Q: What does r²SCAN give for N at the coincidence interface of Ir(111) with N-terminated WC-type TaN(0001) (area per solute 1.02 nm², supercell with 16:13 surface cells, rotation angle 13.9°, in-plane strains in TaN of 2.7% and 2.7%) (remark: not checked against measurements; an idealized interface, with no sites tried inside the TaN; the fracture surfaces are metastable)?
A: The ΔEFS of an interstitial solute, bulk Ir site to TaN fracture surface (negative if bound) is -1.72 eV.

Task: estimate the HSE06-D3//r²SCAN+rVV10 result for HfCl4 adsorbed on fluorinated anatase TiO2(001), with 4.7 terminal F per nm² (coverage 0.78 per nm², intact) (remark: not checked against measurements; the real surface's reconstruction is left out).
Answer: electronic adsorption energy ΔE_ads, exothermic negative -2.18 eV

Q: What does r²SCAN+rVV10 give for a single Ir adatom at an A-type step on Ir(111) with Ge in every other edge site (remark: this method missed its lab check on barriers; the adatom is metastable, as it's lower once it enters or rearranges the surface; it may sink or react before it hops; the added element's arrangement is assumed)?
A: The upper-terrace diffusion barrier (hopping) is 0.299 eV, the Ea for hopping along the step foot is 1.098 eV, the energy barrier for an adatom at the upper step edge to hop down to the lower terrace is 0.073 eV, the ESB for a descending hop (descent transition state relative to terrace transition state) is -0.290 eV, the step-edge exchange barrier for downward transport, referenced to the adatom at the upper edge is 0.073 eV and the excess energy of the exchange-descent transition state over the terrace-diffusion transition state is -0.290 eV.

Task: estimate the r²SCAN-D4/SMD//B3LYP-D4 result for the aqueous oxidation of the Ge-Si bond of Ge(GeH3)(SiH3)(OH)-SiH3 (a cluster model of SiGe) by peracetic acid (3 further explicit waters, etchant at 1 mol/L, multistep oxidation) (remark: this method missed its lab check; in ωB97M-V/SMD it lies below a neighboring minimum, so is no barrier from that side).
Answer: relative free energy of the second transition structure (H transfer) at 25 °C, with the sum of the isolated reactants set to zero 50.1 kJ mol⁻¹